First-principles data

We ran r2SCAN meta-GGA on orthorhombic LaGeH(001) surface [Pnma] and found that its surface energy σ is 0.97 J/m^2.

We ran r2SCAN meta-GGA on hexagonal Sc2SbTe(20-21) surface [P6_3/mmc] and found that its surface energy σ is 0.78 J/m^2.

When hexagonal GdRu3B2(21-30) surface [P6/mmm] is calculated with r2SCAN meta-GGA, the surface energy σ is 2.32 J/m^2.

When the (11-22) surface of CoC6N6H3 [P-31m] (no spin) is calculated with r2SCAN+rVV10 (remark: perhaps lowered by a distortion), the surface energy σ is 0.41 J/m^2.

We ran r2SCAN meta-GGA on the (100) surface of NaInP2Se6 [Fdd2] and found that its surface energy σ is 0.20 J/m^2.

We ran r2SCAN meta-GGA on the (0001) surface of C5N4 [R3c] and found that its surface energy σ is 0.11 J/m^2.

When the (12-1) surface of TlSb3S5 [P21/c] is calculated with r2SCAN+rVV10, the surface energy σ is 0.30 J/m^2.

We ran GGA-PBEsol on cubic BaSrNbSiO6(331) surface [F-43m] and found that its surface energy σ is 0.82 J/m^2.

When orthorhombic LiCaP(011) surface [Pnma] is calculated with r2SCAN meta-GGA, the surface energy σ is 0.98 J/m^2.

We ran GGA-PBEsol on tetragonal Zr5AlSn2(111) surface [I4/mcm] and found that its surface energy σ is 1.83 J/m^2.

We ran r2SCAN meta-GGA on cubic Pr12Ni6Zn(111) surface [Im-3] (nonmagnetic calculation) and found that its surface energy σ is 0.95 J/m^2.

When 4H-SiC(10-16) surface [P6_3mc] is calculated with r2SCAN meta-GGA (remark: may be polar), the surface energy σ is 3.47 J/m^2. In the lab, SiC (phase not stated) shows a mean surface energy of 2.8 J/m² (ceramic).

We ran r2SCAN meta-GGA on hexagonal CrAs(20-23) surface [P6_3/mmc] and found that its surface energy σ is 1.32 J/m^2.

When cubic Nb6InSb(211) surface [Pm-3] is calculated with r2SCAN meta-GGA, the surface energy σ is 1.95 J/m^2.

We ran r2SCAN meta-GGA on monoclinic Li4MnSn2Se7(010) surface [Cc] and found that its surface energy σ is 0.41 J/m^2.

We ran r2SCAN+rVV10 on tetragonal Hg3BeS4(110) surface [I-42m] and found that its surface energy σ is 0.47 J/m^2.

When tetragonal Cu2CdO4(114) surface [I4_1/amd] is calculated with r2SCAN+U (remark: may be polar), the surface energy σ is 1.03 J/m^2.

When the (103) surface of CuHg2AlSe4 [I-4] is calculated with r2SCAN+rVV10, the surface energy σ is 0.51 J/m^2.

We ran r2SCAN+rVV10 on the (010) surface of MgCd2Se3 [Imm2] and found that its surface energy σ is 0.49 J/m^2.

When cubic ordered Ta0.75Nb0.25(111) surface [Fm-3m] is calculated with r2SCAN+rVV10, the surface energy σ is 3.11 J/m^2.

When trigonal Ni3Be2Si(10-12) surface [P-3m1] (nonmagnetic calculation) is calculated with r2SCAN+rVV10, the surface energy σ is 2.26 J/m^2.

When orthorhombic Ba2AlGe2(010) surface [Ibam] is calculated with r2SCAN meta-GGA, the surface energy σ is 0.35 J/m^2.

When orthorhombic Au5CdAl2(103) surface [Immm] is calculated with r2SCAN meta-GGA, the surface energy σ is 0.69 J/m^2.

When monoclinic TlBa2NbO6(010) surface [C2/m] is calculated with r2SCAN meta-GGA, the surface energy σ is 1.07 J/m^2.